DFT results

We ran DFT (r2SCAN) on a (101̄0)-oriented Al5 Ni1 Sc3 surface in P6̄2m (film thickness 11.6 Å) and found that its density of electronic states g(E) within roughly 0.2 eV on either side of the Fermi level is 0.633 states/eV per atom.

When Al1 V1 W1 in P3m1 is calculated with MS0, the density of electronic states g(E) within roughly 0.2 eV on either side of the Fermi level is 0.385 states/eV per atom and the avg. Fermi velocity v_F is 4.244 10⁵ m/s.

When a (001)-oriented Cu2 V1 surface in I4/mmm (film thickness 11.3 Å) is calculated with DFT (r2SCAN), the E_vac − E_F is 4.07 eV.

We ran BEEF-vdW on a germanium-on-aluminum substitution (next to 2 Co, 2 Ni and 4 Pt) in Al6 Co1 Ni2 Pt3 in C2/m (1 out of 12) (remark: not the ground state; doubtful: it includes the strain energy of another functional's geometry) and found that its ΔE_sub is 1.75 eV.

When a copper-on-silicon substitution in D03 triiron silicide (1 out of 8) is calculated with DFT (LDA), the density of electronic states g(E) within roughly 0.4 eV on either side of the Fermi level is 1.098 states/eV per atom, the spin polarisation of the electronic states near the Fermi level is 20.32 %, the net μ_spin per cell is 35.01 μ_B and the highest spin moment of any atom is 2.340 μ_B.

We ran SG4 on ordered BaZn₀.₅Hg₁.₅AlGe in C2 (remark: doubtful: it includes the strain energy of another functional's geometry) and found that its alloy formation enthalpy from the Imm2 parent compounds BaZn₂AlGe and BaHg₂AlGe is -14.75 meV/atom.

We ran DFT (PBEsol) on Cu1 Ni1 Ti1 W1 in P4mm and found that its density of electronic states g(E) within roughly 0.4 eV on either side of the Fermi level is 0.927 states/eV per atom and its highest spin moment of any atom is 0.000 μ_B.

When a (110)-oriented Fe4 Hf5 Mn1 surface in P4/mmm (film thickness 4.4 Å) is calculated with PBEsol+DMFT, the calculated band-gap energy is 0.00 eV.

When a (100)-oriented Cu2 Ga1 Pt5 surface in Pbam (film thickness 5.4 Å) is calculated with DFT (PBEsol), the calculated band-gap energy is 0.00 eV.

We ran DFT (r2SCAN) on Ca4As2BrI in R-3m and found that its mean atomic volume is 29.8 A^3/atom.

When Cd1 K2 P2 Rb2 in R3̄m is calculated with MACE-MPA-0 (machine-learned potential), the formation energy per atom is -0.33 eV/atom.

We ran DFT (PBEsol) on a (001)-oriented H4 Pt1 Sr1 surface in Immm (film thickness 7.0 Å) and found that its valence band maximum below the vacuum level is 6.01 eV.

We ran hybrid DFT (HSE06) on a (100)-oriented Ga1 Ni2 Pt1 surface in I4̄m2 (film thickness 5.6 Å) and found that its density of electronic states g(E) within roughly 0.2 eV on either side of the Fermi level is 0.482 states/eV per atom.

When an antimony-on-silicon substitution in calcium strontium orthosilicate in P2₁/m (1 out of 4) is calculated with hybrid DFT (HSE06), the calculated largest E_g near the Fermi energy is 2.219 eV, the calculated energy of the lowest unoccupied state relative to the highest occupied state is 1.909 eV, the net μ_spin per cell is 1 μ_B and the highest spin moment of any atom is 0.227 μ_B.

When the (010) surface of CoAsS in Pca21 (5.5 Å film) is calculated with r2SCAN+rVV10, the valence band maximum below the vacuum level is 5.09 eV.

We ran DFT (r2SCAN) on BaSr3Hf2Se8 in Pm (remark: doubtful: the cell and its end members may not have kept one structure) and found that its alloy formation enthalpy from the P21/m parent compounds Ba₂HfSe₄ and Sr₂HfSe₄ is 10.70 meV/atom.